DFT results

crystal & case & method & remark & result \\
\hline
La-doped HfO2/SiO2 on Si(001) & added P atom (bonded to 1 O at 1.65 Å and 2 Si at 2.33 Å; 0.3 Å into the Si from the Si/SiO2 interface at the channel's lower face) at a Si dangling bond (backed by two Si and one O) with P in place of the Si (charge 0; 0.3 Å into the Si from the Si/SiO2 interface at the channel's lower face) in a stack & r²SCAN ΔSCF on HSE06 geometries & atoms' shifts narrowly missed their lab check; one small model of the interface & core-level P 2p3/2 binding energy (from the valence band maximum of Si, calibrated to one measured line) 129.81 eV \\
bare InP (110) substrate & surface P atom (bonded to 3 In, and to Si of the adsorbate; 0.4 Å below the adsorbate-free surface's top heavy atom) beside reacted SiH2Cl2 (split into ClH2Si (on P) and Cl (on In)), surface coverage 0.68 nm⁻² & PBEsol ΔSCF on r²SCAN+rVV10 geometries & its lab check passed, but had no case like this; other products may be lower & core-level P 2p3/2 binding energy (from the vacuum level of the adsorbate-free surface, calibrated to one measured line) 134.06 eV; core-level P 2p3/2 binding-energy shift (relative to the substrate's own line) 0.55 eV \\